Simulation summary

crystal; system; method; remark; result
pristine GaN (10-10) facet; F atom (bonded to Xe, and to Ga of the surface) of intact adsorbed XeF2, θ = 1.01 nm⁻²; r2SCAN on r2SCAN+rVV10 geometries; "at best metastable, as a reacted form is lower; less sure, as electrons probably drifted into a level that the hole pulls down"; "Bader charge of F (with the core hole, counting its charge) -0.03 e; adsorbate's gain of Bader electrons with the core hole (which overstates the charge transfer) 0.47"
bare Pt(111); F atom (bonded to Pt of the surface) of the adsorbed product of the step WF6 → WF5* + F*, coverage 0.94 per nm²; r2SCAN on r2SCAN+rVV10 geometries; "the program warned about the relaxation's electronic state; the product may have lower forms"; "Bader charge of F (ground state) -0.54 e; Bader charge of F (with the core hole, counting its charge) 0.01 e; adsorbate's gain of Bader electrons with the core hole (which overstates the charge transfer) 0.50"